2H-phase MoTe2 (P63/mmc) with 6.25% substitution of As for Te (dopant density 1.6×10²¹ cm⁻³), bulk layered crystal, periodic array of neutral dopants, at the undoped r2SCAN+rVV10 lattice, no spin-orbit coupling by HSE06 on r2SCAN+rVV10 geometries (remark: not checked against measurements; its carriers are neither clearly free nor bound; the valence band edge is ill-defined) => energy of the lowest VBM-derived level in the doped crystal relative to the undoped VBM -0.406 eV, share of the valence-band-edge spectral weight in the lowest split level 38 %, shift of the second-lowest VBM sublevel (doped − undoped) 0.603 eV, share of the valence-band-edge spectral weight in the second-lowest split level 57 %